At the r2SCAN on HSE06 geometries level, Hf on La's site next to a vacancy of O in hexagonal La2O3 in P-3m1 (charge 0, spin 1/2, on the O site with 4 La at a mean 2.39 Å, about Cs symmetry, nucleus: La with 6 O at 2.34 to 2.76 Å, 3.86 Å from the atom with the most spin) (remark: hardly checked against measurements for such a metal; this charge is never the stable one; the orbital term is left out, and may be large; the isotropic part lacks core polarization) shows an isotropic part of the ¹³⁹La hyperfine tensor of 133 MHz and a ¹³⁹La dipolar hyperfine term A<sub>dip</sub> (A∥ = A<sub>iso</sub> + 2A_dip) of 14.6 MHz.